{"compound": "O vacancy with added N near the interface of orthorhombic Hf0.5Zr0.5O2(100) on amorphous SiO2", "system": "0.7 Å into the orthorhombic Hf0.5Zr0.5O2 from interface 1", "method": "HISS", "remark": "one site in one model; includes a wider rearrangement of the stack; not checked against measurements", "passivation reaction energy (negative if exothermic) exchanging atoms with N2 molecules (Fermi level at mid-gap of orthorhombic Hf0.5Zr0.5O2) [eV]": 2.66, "passivation reaction energy (negative if exothermic) from NH3, releasing 3/2 H2 (Fermi level at mid-gap of orthorhombic Hf0.5Zr0.5O2) [eV]": 3.89}